| compound | symmetry | method | result |
|---|---|---|---|
| tetragonal La2Ir4InSn3 | #115 | DFT-r2SCAN | EFG Vzz (La) 5.84 ×10²¹ V/m²; quadrupole asymmetry parameter for lanthanum 0.02; magnitude of e²qQ/h at the La site 29.1 MHz; La NQR frequency ν_NQR (highest line) 6.24 MHz; EFG Vzz (In) -4.24 ×10²¹ V/m²; quadrupole asymmetry parameter for indium 0.00 |
| triclinic Ba(OH)Cl·4H2O | #2 | r²SCAN+rVV10 | energy above the convex hull 7 meV atom⁻¹; E_coh 3.84 eV/atom; mass per unit volume 2.57 g/cc |
| Na2LiBiCl6 | R3 | r²SCAN shifted to the HSE06 gap + SOC | n(0) 1.89; electronic part of the relative permittivity (εel) 3.55; optical constant n at 589 nm 1.96; double refraction at long wavelengths 0.004; birefringence (λ = 589 nm) 0.003; Abbe's number 15 |
| rhombohedral K5AuSb2 | #166 | r²SCAN+rVV10 | ΔE(VB1–VB2) 0.00 eV |
| triclinic MgNi2AsO6 | #1 | r²SCAN+U | bulk modulus B0 188 GPa |
| monoclinic Sc2Ru3Ga2 | #12 | DFT-r2SCAN | interband contribution to ε2 at 0.5 eV 33; interband contribution to ε2 at 0.75 eV 40; interband contribution to ε2 at 1 eV 43; interband contribution to ε2 at 1.25 eV 40; interband contribution to ε2 at 1.5 eV 34; interband contribution to ε2 at 2 eV 25 |
| Ti2MoRu | P4/mmm | DFT-r2SCAN | reflectance at 450 nm 56 %; reflectance at 550 nm 58 %; reflectance at 633 nm 57 %; reflectance at 650 nm 56 % |
| monoclinic Sr3CaPa2P6 | #12 | DFT-HSE06 | theoretical Eg 1.5 eV |